DFT results

| formula | system | method | remark | result |
|---|---|---|---|---|
| F-terminated α-cristobalite SiO2(101) (4.9 F/nm²) | surface O atom (bonded to Si, and to O of the adsorbate; 2.5 Å below the adsorbate-free surface's top heavy atom) beside adsorbed atomic O, coverage 0.61 per nm² | PBEsol ΔSCF on r²SCAN+rVV10 geometries | its lab check passed, but had no case like this; a bond of the surface opens; less sure, as electrons probably drifted into a level that the hole pulls down | core-level O 1s binding energy (from the vacuum level of the adsorbate-free surface, calibrated to one measured line) 540.27 eV; core-level O 1s binding-energy shift (relative to the substrate's own line) 1.34 eV |
| hydroxylated m-HfO2(-111) termination (per nm²: 2.3 terminal OH, 2.3 μ-OH, 2.3 H2O) | surface O atom (bonded to 2 H and Hf; donating an H bond to O; level with the surface's top heavy atom; one of 3 alike) | r²SCAN ΔSCF on r²SCAN+rVV10 geometries | its lab check passed, but had no case like this | core-level O 1s binding energy (from the vacuum level, calibrated to one measured line) 537.98 eV; core-level O 1s binding-energy shift (relative to the substrate's own line) 3.24 eV; initial-state part of the O 1s shift (relative to the substrate's own line) 1.38 eV; final-state (screening) part of the O 1s shift (relative to the substrate's own line) 1.86 eV |
| amorphous Al2O3 with 7.2 OH per nm² | surface O atom (bonded to H and 2 Al; accepting an H bond from O, donating an H bond to F; 2.4 Å below the adsorbate-free surface's top heavy atom) beside reacted MoF6 (split into F5MoO (with O from the slab, with no bond to the surface) and F (on Al)), coverage 0.90 per nm² | PBEsol ΔSCF on r²SCAN+rVV10 geometries | its lab check passed, but had no case like this; one small patch, and a learned potential made the glass; the surface is metastable, as it has a lower form; includes a rearrangement of the slab; other products may be lower | core-level O 1s binding energy (from the vacuum level of the adsorbate-free surface, calibrated to one measured line) 538.51 eV; core-level O 1s binding-energy shift (relative to the substrate's own line) 2.47 eV |